cubic Nb7Ru (Im-3m) was studied in HISS, where its V/N equals 17.1 Å^3/atom.